* a free-standing (011) film of 8 cation layers cut from polar orthorhombic (Pca21) Hf0.5Zr0.5O2, polar axis c, Hf and Zr in alternate planes, with 1 H2O taken up on each face and 1 × (H⁺ taken off on the positive face and H⁺ added on the negative face) per 37 Å² cell: r2SCAN on r2SCAN+rVV10 geometries (remark: not checked against measurements; rough, as the bare film leaves this phase) E_ads(H₂O) per cell vs. the bare slab (negative = favourable) -2.652 eV